First-principles data

antimonselite (Sb$_{2}$Se$_{3}$), Ge substituting for Se ($\mathrm{Ge_{Se}}$), Wyckoff position 4c, coordinated by 3 Sb at an average distance of 2.87 Å by HSE => distance from the Ge atom to its nearest neighbour, Sb (charge -2) 2.71 Å, displacement of the Ge atom from the lattice site (charge -2) 0.23 Å